- CH3CH(CH3)OH(ad) → CH3CH(CH2)OH(ad) + H(ad) on Cp/Ru(0001) (Cp precoverage 1.9 × 10¹⁴ cm⁻²), surface cell area 1.59 nm²: harmonic transition-state theory on r²SCAN+rVV10//rev-vdW-DF2 (remark: the same calculation in rev-vdW-DF2 missed its lab check on clean surfaces' barriers; any barrier to entering the layer is left out; may be too fast, as any rise to the separated fragments isn't counted) log10 of the reactive sticking probability at 300 °C, assuming no blocking by the layer -1.9